DFT results

B2 AlRe
functional: r²SCAN
magnetic moment: 0.00 μ_B/atom

monoclinic NbMgEuSrO₆ [#8]
functional: r²SCAN
magnetic moment: 0.60 μ_B/atom

hexagonal Cd₃K₂CsSb₃ [#193]
functional: r2SCAN+rVV10
magnetic moment: 0.00 μ_B/atom

orthorhombic FeMn₂ZnO₄ [#65]
functional: r2SCAN+U
magnetic moment: 0.00 μ_B/atom

tetragonal titanium diantimonide [#140]
functional: r²SCAN
magnetic moment: 0.00 μ_B/atom

rhombohedral InGdCl₆ [#148]
functional: r²SCAN
magnetic moment: 0.88 μ_B/atom

Tl2HfBr6 [Fm-3m]
functional: GGA-PBE
magnetic moment: 0.00 μ_B/atom

Si7Sb [I-42m]
functional: GGA-PBE
magnetic moment: 0.00 μ_B/atom